| Crystal | Symmetry | System | Theory | Remark | Result |
|---|---|---|---|---|---|
| Nb2Pd2GeSi | Pmc21 | - | HSE06 | - | mean density of states in a window of roughly ±0.4 eV centred on EF 0.423 states/eV per atom |
| Ag2CuAlSe4 | I-4 | +3.6% uniaxial strain along [001] | PET-MAD-S 1.6 (machine-learned potential) | - | volume per atom 23.9 Å³/atom |
| rhombohedral CdSn2As2 (cadmium tin arsenide) | R-3m | - | LDA | - | mean density of states in a window of roughly ±0.2 eV centred on EF 0.295 states/eV per atom |
| In5GaAl2N4As4 | Pm | - | PET-MAD-S 1.6 (machine-learned potential) | - | GH 39.10 GPa; Young's modulus (Voigt–Reuss–Hill average) 102.1 GPa; isotropic Poisson ratio (VRH) 0.306; Vickers hardness (empirical model) 5.904 GPa; polycrystalline P-wave velocity 4.993 km/s; transverse elastic wave velocity in the polycrystal 2.640 km/s |
| rhombohedral Bi6O12Te | R-3 | - | SevenNet-l3i5 (machine-learned potential) | - | GH 29.35 GPa; Young's modulus (Voigt–Reuss–Hill average) 78.89 GPa; stiffness matrix element C11 111.8 GPa; stiffness matrix element C12 59.79 GPa; stiffness matrix element C13 61.63 GPa; stiffness matrix element C33 189.7 GPa |
| trigonal Be4Cd2Se3Te3 | P3m1 | - | evGW@r2SCAN | - | theoretical minimum vertical band gap 1.836 eV |
| rhombohedral intermetallic Hf3In2 | R-3m | at a pressure of 1 GPa | r²SCAN | - | lattice constant a 4.930 angstrom; length of lattice vector c 15.25 angstrom; calculated density 11.87 g/cm³; avg. NN distance rNN 2.953 angstrom; minimum distance from In to its nearest neighbors 2.878 angstrom; maximum first-shell bond length around indium 3.601 angstrom |
| orthorhombic intermetallic Ti3NbMn4 | Pmmm | - | BEEF-vdW | doubtful: it includes the strain energy of another functional's geometry | E_f -0.24 eV atom⁻¹ |
| monoclinic WS3 (tungsten sulfide) | P21/c | - | HSE06 | - | theoretical electronic band gap 1.46 eV |
| tetragonal intermetallic PdCu2Al3 | P4/mmm | +1.6% (001) biaxial strain | MACE-MPA-0 (machine-learned potential) | - | energy relative to the unstrained structure 2.410 meV atom⁻¹; average in-plane normal stress (+ tensile, − compressive) 1.826 GPa |
| orthorhombic SiSe2 | Ibam | -3% biaxial strain in the (001) plane | LDA | doubtful: it relaxed to a cell whose proportions differ from the given one's by over 8% | energy relative to the unstrained structure 6.548 meV atom⁻¹; average in-plane normal stress (+ tensile, − compressive) -1.226 GPa |
| AlNb3 | Immm | - | MACE-MPA-0 (machine-learned potential) | - | lowest Γ-point phonon frequency excluding acoustic modes (imaginary reported as negative) 103.9 cm⁻¹ |